We ran r2SCAN+rVV10//rev-vdW-DF2 on the dissociation of adsorbed N2H4 into 2 adsorbed NH2 on Mo(110) with 1.7 preadsorbed C6H6 per nm² (slab cell with a surface area of 1.75 nm²) (remark: the same calculation in rev-vdW-DF2 missed its lab check on clean surfaces' barriers) and found that its forward barrier E_a,fwd, referenced to the adsorbed reactant is 0.29 eV and its reverse activation barrier from the separately adsorbed products is 3.33 eV.
When Ni diffusion via vacancies in zirconium(IV) carbide (#225) (on the C sublattice, in a pair with one C vacancy) is calculated with optB86b-vdW on r2SCAN geometries (remark: not checked against measurements; activation energies built on it missed their lab check), the migration energy for three-dimensional diffusion is 2.74 eV and the highest transition-state energy among the impurity hops, referenced to the ground-state impurity–vacancy complex is 1.17 eV.
When an O atom (neighbours Ga at 1.82 Å (which has 4 O), Zn at 2.06 Å (4 O), Zn at 2.06 Å (4 O), Zn at 2.07 Å (4 O)) in amorphous 1:1:2 indium-gallium-zinc oxide (sample 7, generated by quenching, no defect introduced, smeared by 1 eV, energy axis anchored to the peak position measured for ZnO) is calculated with r2SCAN with half a core hole (remark: such values missed their lab check; a learned potential made the glass), the rising-edge energy at 0.25 Mb in the O K-edge absorption spectrum is 532.33 eV, the intensity-weighted mean energy of the O K-edge absorption (528–548 eV) is 539.28 eV, the location of the 1st of 4 maxima in the O K-edge absorption cross-section is 535.1 eV, the energy position of oxygen K-edge XANES peak 2 of 4 is 539.3 eV, the energy of the 3rd of 4 absorption maxima at the oxygen K edge is 541.2 eV and the O K-edge NEXAFS peak position (4th of 4) is 543.6 eV.
We ran HSE06 hybrid DFT on C_O + H near the interface of amorphous HfO2 on amorphous InGaZn4O7 (3.7 Å into the a-InGaZn4O7 from interface 1) (remark: one site in one model; one charge is only metastable; the passivant doesn't stay bonded at the defect; includes a wider rearrangement of the stack; an unsure charge correction; this method missed its lab check) and found that its E(+5/+4) − E_V, with E_V of amorphous InGaZn4O7 is 5.12 eV.
We ran r2SCAN+rVV10 on the etch step (*Ge)2(*GeH)Ge(OCH3) + HCl(g) → (*Ge)2GeCl(OCH3) + *GeH2 (HCl breaking the Ge-Ge dimer bond) on H-terminated Ge(100)-(2×1) (one H per dimer atom) (A_cell = 1.28 nm²) and found that its change in surface-normal dipole per cell at the TS vs. the pre-reaction surface (outward positive) is -0.32 e Å, its transition-state Hirshfeld charge of the reacting chlorine atom is -0.24 e, its transition-state Hirshfeld charge of the reacting hydrogen atom is -0.04 e and its shift in the cell's outward dipole moment in the adsorbed-product state, referenced to the surface before the step is -0.04 e Å.
We ran rev-vdW-DF2 on surface decomposition of SiClI2* to SiI2* + Cl* on the Si termination of Mo5Si3(110) and found that its length of the breaking Cl-Si bond in the transition state is 2.34 Å, its ν_imag of the transition state (magnitude, slab frozen) is 9 cm⁻¹, its Q_ads^TS (Bader, net) is -0.47 e and its ZPE difference between transition state and initial state is 0.00 eV.
We ran LAK with a full core hole on r2SCAN geometries on an O atom (neighbours Ga at 1.82 Å (which has 4 O), Zn at 1.94 Å (4 O), In at 2.08 Å (5 O)) in amorphous 2:3:1 indium-gallium-zinc oxide (sample 8, generated by quenching, no defect introduced, smeared by 1 eV, energy axis anchored to the peak position measured for ZnO) (remark: not checked against measurements; a learned potential made the glass) and found that its σ_peak (O K-edge absorption, 1st of 4 peaks) is 0.90 Mb, its O K-edge XAS peak cross-section (peak 2 of 4) is 0.87 Mb, its maximum cross-section of the 3rd of 4 peaks in the O K-edge absorption spectrum is 0.60 Mb and its O K-edge absorption cross section at the 4th of 4 peaks is 0.43 Mb.
We ran harmonic transition-state theory on r2SCAN+rVV10//rev-vdW-DF2 on the reaction HfH(cyclo[CCHCHCHCH])Cp(NH)Cl* → Hf(cyclo[CCHCHCHCH])Cp(NH)Cl* + H* on Hf/N-terminated HfN(100) (remark: the same calculation in rev-vdW-DF2 missed its lab check on barriers; the saddle has no imaginary mode on a rigid slab) and found that its base-10 logarithm of the forward reaction rate constant in s⁻¹ at 200 °C is 2.0, its base-10 logarithm of the forward reaction rate constant in s⁻¹ at 300 °C is 3.8, its base-10 logarithm of the forward reaction rate constant in s⁻¹ at 400 °C is 5.1 and its log10 of the reverse rate constant in s⁻¹ at 300 °C, per site at unit coverages is 9.7.
When He trapped at a vacancy in Pt (Fm-3m) (He next to 12 Pt, including the vacancy's formation, He taken from He gas) is calculated with r2SCAN+rVV10 on rescaled r2SCAN geometries (remark: not checked against measurements; run without spin, though r2SCAN would give the crystal moments), the heat of solution without zero-point correction is 1.92 eV and the E_sol incl. r2SCAN ZPE is 2.00 eV.
We ran ωB97M-V/SMD//B3LYP-D4 on the H3PO4-aided aqueous reaction of water with the SiO2 model cluster SiF3-OSi(OH)F2 that breaks the Si–O bond (plus 3 explicit H2O, etchant conc. 1 M, proceeding associatively) (remark: this method missed its lab check) and found that its electronic energy of TS4 (Si–O bond cleavage) relative to the separated reactants is -26.9 kJ/mol and its electronic energy change from the isolated reactants to the product complex is -57.5 kJ/mol.
When Li diffusion via vacancies in Ti2AlC (#194) (on the Al sublattice, in a pair with one Al vacancy) is calculated with RPBE on r2SCAN geometries (remark: the same calculation in r2SCAN missed its lab check; a structure wasn't relaxed in its final electronic state), the diffusion activation energy at constant vacancy concentration is 0.76 eV.
When Ru on Zr's site in monoclinic ZrO2 (P21/c) (charge -3, spin 1/2, about C1 symmetry, nucleus: Zr with 7 O at 2.01 to 2.30 Å and 1 Ru at 2.79 Å, 2.79 Å from the atom with the most spin) is calculated with PBEsol on HSE06 geometries (remark: not checked against measurements; this charge is never the stable one), the quadrupole interaction constant eQV_zz/h for zirconium-91 is -17.0 MHz.
We ran r2SCAN meta-GGA on an O atom (bonded to 2 In and 2 Zn; 3.33 Å from the defect) at an O vacancy (charge +2; the missing O was bonded to 1 In, 2 Ga and 1 Zn; nearest metals In at 1.9 Å, Ga at 2.2 Å, Zn at 2.2 Å, Ga at 2.3 Å and Zn at 2.9 Å) in amorphous 2:1:1 indium-gallium-zinc oxide (remark: not checked against measurements; a learned potential made the glass; without the cell's charged background, about 0.2 eV higher per unit of positive charge; with the core hole its sign may differ) and found that its O 1s binding energy shift without final-state effects, relative to the O average in the defect-free film is 1.00 eV and its O 1s binding energy shift without final-state effects, relative to the same atom in the absence of the defect is 0.34 eV.
When the point defect Ge_i in C-type scandium sesquioxide (lowest-energy structure on the migration pathway) is calculated with r2SCAN meta-GGA (remark: not checked against measurements), the P_min (q = 0), lowest principal value of the elastic dipole tensor P_ij (P > 0 for expansion) is 15.9 eV, the second-largest principal component of the elastic dipole tensor for charge state 0 (positive if the defect expands the lattice) is 15.9 eV and the elastic dipole tensor, max. principal value (q = 0, > 0 for expansion) is 21.3 eV.
We ran r2SCAN meta-GGA on the point defect C_La in hexagonal lanthanum sesquioxide (#164) (total magnetic moment 0 μB for q = +1 and 1 μB for q = 0) (remark: one charge is never the lowest (negative U); this method missed its lab check) and found that its (+1/0) defect level above the top of the valence band is 3.94 eV and its (+1/0) defect level below the bottom of the conduction band is 0.29 eV.
When Mg5 cluster adsorbed on clean MgO(100) (lowest-energy 2D structure, lying flat) is calculated with r2SCAN+rVV10, the shortest Mg-Mg distance in the cluster is 2.93 Å, the min. distance to a surface oxygen atom is 2.10 Å, the μ_spin(cluster), Hirshfeld is 0.0 Bohr magnetons and the energy to detach the cluster from the support with its shape held frozen (positive if bound) is 3.20 eV.